{"formula": "trigonal rubidium lithium osmium bromide RbLiOsBr6", "sg": "P312", "xc": "r²SCAN+rVV10", "rubidium electric field gradient (V_zz) [×10²¹ V/m²]": -2.95, "η of the EFG at Rb": 0.00, "magnitude of the Rb quadrupole coupling constant [MHz]": 9.52, "highest NQR transition frequency for Rb [MHz]": 4.76, "lithium electric field gradient (V_zz) [×10²¹ V/m²]": 0.016, "η of the EFG at Li": 0.00}
{"formula": "orthorhombic BaIrBi3 intermetallic", "sg": "Pmn21", "xc": "r²SCAN+rVV10", "barium electric field gradient (V_zz) [×10²¹ V/m²]": -6.44, "η of the EFG at Ba": 0.77, "magnitude of the Ba quadrupole coupling constant [MHz]": 36.8, "highest NQR transition frequency for Ba [MHz]": 20.1}
{"formula": "tetragonal Ti4NiAu intermetallic", "sg": "P4/mmm", "xc": "r2SCAN", "nickel electric field gradient (V_zz) [×10²¹ V/m²]": -1.59, "η of the EFG at Ni": 0.00, "magnitude of the Ni quadrupole coupling constant [MHz]": 6.23, "highest NQR transition frequency for Ni [MHz]": 3.11}
{"formula": "Pd2AgBi", "sg": "P4/mmm", "xc": "r2SCAN", "bismuth electric field gradient (V_zz) [×10²¹ V/m²]": -2.05, "η of the EFG at Bi": 0.00, "magnitude of the Bi quadrupole coupling constant [MHz]": 21.0, "highest NQR transition frequency for Bi [MHz]": 3.49}
{"formula": "monoclinic yttrium iridium boride YIr6B5", "sg": "C2/m", "xc": "r2SCAN", "yttrium electric field gradient (V_zz) [×10²¹ V/m²]": 7.37, "η of the EFG at Y": 0.62}
{"formula": "CaYNiS3", "sg": "Cmcm", "xc": "r2SCAN", "nickel electric field gradient (V_zz) [×10²¹ V/m²]": -9.07, "η of the EFG at Ni": 0.49, "magnitude of the Ni quadrupole coupling constant [MHz]": 35.5, "highest NQR transition frequency for Ni [MHz]": 18.5}
{"formula": "cubic cesium potassium zirconium chloride Cs2KZrCl6", "sg": "Fm-3m", "xc": "r²SCAN+rVV10", "cesium electric field gradient (V_zz) [×10²¹ V/m²]": -1.40, "η of the EFG at Cs": 0.00, "magnitude of the Cs quadrupole coupling constant [MHz]": 0.116, "highest NQR transition frequency for Cs [MHz]": 0.025, "potassium electric field gradient (V_zz) [×10²¹ V/m²]": 0.132, "η of the EFG at K": 0.00}
{"formula": "C2H8N8O6Sr", "sg": "C2/c", "xc": "r²SCAN+rVV10", "strontium electric field gradient (V_zz) [×10²¹ V/m²]": -2.21, "η of the EFG at Sr": 0.98, "magnitude of the Sr quadrupole coupling constant [MHz]": 16.3, "highest NQR transition frequency for Sr [MHz]": 2.49, "carbon electric field gradient (V_zz) [×10²¹ V/m²]": 1.49, "η of the EFG at C": 0.34}
{"formula": "orthorhombic Rb2C2O4", "sg": "Pbam", "xc": "r2SCAN", "rubidium electric field gradient (V_zz) [×10²¹ V/m²]": 2.44, "η of the EFG at Rb": 0.32, "magnitude of the Rb quadrupole coupling constant [MHz]": 7.86, "highest NQR transition frequency for Rb [MHz]": 4.00, "carbon electric field gradient (V_zz) [×10²¹ V/m²]": 3.85, "η of the EFG at C": 0.19}
{"formula": "tetragonal lanthanum iridium gallium silicide LaIr2GaSi", "sg": "P4/nmm", "xc": "r2SCAN", "lanthanum electric field gradient (V_zz) [×10²¹ V/m²]": 7.03, "η of the EFG at La": 0.00, "magnitude of the La quadrupole coupling constant [MHz]": 35.0, "highest NQR transition frequency for La [MHz]": 7.50, "gallium electric field gradient (V_zz) [×10²¹ V/m²]": -3.55, "η of the EFG at Ga": 0.00}
{"formula": "tetragonal KTlH2F4", "sg": "I422", "xc": "r2SCAN", "hydrogen electric field gradient (V_zz) [×10²¹ V/m²]": 0.79, "η of the EFG at H": 0.03, "magnitude of the H quadrupole coupling constant [MHz]": 0.055, "highest NQR transition frequency for H [MHz]": 0.041, "fluorine electric field gradient (V_zz) [×10²¹ V/m²]": 9.56, "η of the EFG at F": 0.11}
{"formula": "orthorhombic titanium tantalum boride TiTaB", "sg": "Cmcm", "xc": "r2SCAN", "titanium electric field gradient (V_zz) [×10²¹ V/m²]": -0.73, "η of the EFG at Ti": 0.21, "magnitude of the Ti quadrupole coupling constant [MHz]": 4.36, "highest NQR transition frequency for Ti [MHz]": 0.930, "tantalum electric field gradient (V_zz) [×10²¹ V/m²]": -6.94, "η of the EFG at Ta": 0.84}
{"formula": "tetragonal TaRhGa2 intermetallic", "sg": "P4/mmm", "xc": "r2SCAN", "gallium electric field gradient (V_zz) [×10²¹ V/m²]": -3.98, "η of the EFG at Ga": 0.00, "magnitude of the Ga quadrupole coupling constant [MHz]": 16.5, "highest NQR transition frequency for Ga [MHz]": 8.23}
{"formula": "monoclinic Y4SbAsTe2", "sg": "P2/m", "xc": "r²SCAN+rVV10", "antimony electric field gradient (V_zz) [×10²¹ V/m²]": 1.14, "η of the EFG at Sb": 0.41, "magnitude of the Sb quadrupole coupling constant [MHz]": 14.9, "highest NQR transition frequency for Sb [MHz]": 4.34, "arsenic electric field gradient (V_zz) [×10²¹ V/m²]": 0.95, "η of the EFG at As": 0.88}
{"formula": "orthorhombic barium yttrium gallium oxide BaYGa3O7", "sg": "Cmm2", "xc": "r2SCAN", "barium electric field gradient (V_zz) [×10²¹ V/m²]": 13.5, "η of the EFG at Ba": 0.99, "magnitude of the Ba quadrupole coupling constant [MHz]": 76.8, "highest NQR transition frequency for Ba [MHz]": 44.2, "yttrium electric field gradient (V_zz) [×10²¹ V/m²]": -14.2, "η of the EFG at Y": 0.34}
{"formula": "monoclinic CsTeS2", "sg": "P2/c", "xc": "r²SCAN+rVV10", "cesium electric field gradient (V_zz) [×10²¹ V/m²]": 5.58, "η of the EFG at Cs": 0.33, "magnitude of the Cs quadrupole coupling constant [MHz]": 0.463, "highest NQR transition frequency for Cs [MHz]": 0.098, "tellurium electric field gradient (V_zz) [×10²¹ V/m²]": -40.3, "η of the EFG at Te": 0.94}
{"formula": "monoclinic lithium actinium ruthenium oxide LiAc2RuO6", "sg": "C2/m", "xc": "r2SCAN", "ruthenium electric field gradient (V_zz) [×10²¹ V/m²]": 0.61, "η of the EFG at Ru": 0.67, "magnitude of the Ru quadrupole coupling constant [MHz]": 6.79, "highest NQR transition frequency for Ru [MHz]": 1.90}
{"formula": "orthorhombic Y3IrSn intermetallic", "sg": "Cmcm", "xc": "r2SCAN", "tin electric field gradient (V_zz) [×10²¹ V/m²]": -18.2, "η of the EFG at Sn": 0.50}
{"formula": "triclinic SnKRbSeS2", "sg": "P-1", "xc": "r²SCAN+rVV10", "rubidium electric field gradient (V_zz) [×10²¹ V/m²]": 2.74, "η of the EFG at Rb": 0.92, "magnitude of the Rb quadrupole coupling constant [MHz]": 8.84, "highest NQR transition frequency for Rb [MHz]": 5.00, "potassium electric field gradient (V_zz) [×10²¹ V/m²]": 0.72, "η of the EFG at K": 0.11}
{"formula": "Ag3NiBr2F6", "sg": "C2/m", "xc": "r²SCAN+U", "nickel electric field gradient (V_zz) [×10²¹ V/m²]": 5.95, "η of the EFG at Ni": 0.15, "magnitude of the Ni quadrupole coupling constant [MHz]": 23.3, "highest NQR transition frequency for Ni [MHz]": 11.7, "bromine electric field gradient (V_zz) [×10²¹ V/m²]": -29.1, "η of the EFG at Br": 0.79}
{"formula": "tetragonal NbRhAuZn intermetallic", "sg": "P4mm", "xc": "r2SCAN", "zinc electric field gradient (V_zz) [×10²¹ V/m²]": 0.67, "η of the EFG at Zn": 0.00, "magnitude of the Zn quadrupole coupling constant [MHz]": 1.98, "highest NQR transition frequency for Zn [MHz]": 0.595}
{"formula": "tetragonal CuRb4CsO2Se", "sg": "P4/mmm", "xc": "r²SCAN+rVV10", "oxygen electric field gradient (V_zz) [×10²¹ V/m²]": 5.22, "η of the EFG at O": 0.00, "magnitude of the O quadrupole coupling constant [MHz]": 3.23, "highest NQR transition frequency for O [MHz]": 0.970, "selenium electric field gradient (V_zz) [×10²¹ V/m²]": 2.17, "η of the EFG at Se": 0.00}
{"formula": "tetragonal La5CuZn4 intermetallic", "sg": "P4/mmm", "xc": "r2SCAN", "copper electric field gradient (V_zz) [×10²¹ V/m²]": -0.36, "η of the EFG at Cu": 0.00, "magnitude of the Cu quadrupole coupling constant [MHz]": 1.93, "highest NQR transition frequency for Cu [MHz]": 0.966}
{"formula": "Zr2Cu2GeSiP2", "sg": "P-4m2", "xc": "r2SCAN", "zirconium electric field gradient (V_zz) [×10²¹ V/m²]": 2.10, "η of the EFG at Zr": 0.37, "magnitude of the Zr quadrupole coupling constant [MHz]": 8.93, "highest NQR transition frequency for Zr [MHz]": 2.61, "germanium electric field gradient (V_zz) [×10²¹ V/m²]": -12.7, "η of the EFG at Ge": 0.00}